Calculated properties

| formula | symmetry | system | theory | (0001) out-of-plane strain [%] |
|---|---|---|---|---|
| PrNi<sub>5</sub> intermetallic | P6/mmm, #191 | under biaxial strain of +0.8% in the (0001) plane | GGA-PBEsol | -0.571 |
| La<sub>2</sub>PdAs<sub>2</sub> (lanthanum palladium arsenide) | P6<sub>3</sub>/mmc, #194 | under biaxial strain of +1% in the (0001) plane | r²SCAN | -0.863 |
| PtNiCu<sub>2</sub>Al<sub>6</sub> intermetallic | P3m1, #156 | under biaxial strain of +0.5% in the (0001) plane | r²SCAN | -0.206 |
| Ga3In4As4Sb3 | R3m | -2% biaxial strain in the (0001) plane | r²SCAN | 1.022 |